First-principles data

## ferroelectric orthorhombic O2Zr, magnesium interstitial
DFT-r2SCAN results
remark: a lower state may be missing
unpaired electrons (charge +2): 0.0
unpaired electrons (charge +1): 1
unpaired electrons (charge 0): 0.0

## cubic O3Y2 (space group Ia-3), silicon incorporated on the oxygen sublattice
DFT-r2SCAN results
unpaired electrons (charge -2): 0.0